Sr2Hf3O8 [C2/m], (110) surface, ending in O over O and Sr
functional: r²SCAN
filled surface-state level above Ev: 0.42 eV
unoccupied surface-state position below the conduction band edge: 0.19 eV
mean of the two principal surface stresses (tension positive): 0.6 N/m

monoclinic nickelous oxalate (001) surface [P2₁/c, monoclinic], outermost layer O, subsurface O and C
functional: r2SCAN+U
filled surface-state level above Ev: 0.23 eV
unoccupied surface-state position below the conduction band edge: 0.10 eV
mean of the two principal surface stresses (tension positive): 0.8 N/m

rhombohedral La₁₁Mn₃C₁₈ (011̄2) surface [R3̄, rhombohedral], outermost layer LaC (out of La₂C₃), subsurface LaC, C, LaC₂ (out of La₂C₃) and C
functional: r²SCAN
filled surface-state level above Ev: 0.17 eV
unoccupied surface-state position below the conduction band edge: 0.18 eV
mean of the two principal surface stresses (tension positive): 0.2 N/m

arsenopyrite-type RuSbS (010) surface, outermost layer SbS, subsurface Ru
functional: r²SCAN
filled surface-state level above Ev: 0.43 eV
unoccupied surface-state position below the conduction band edge: 0.28 eV
mean of the two principal surface stresses (tension positive): 0.4 N/m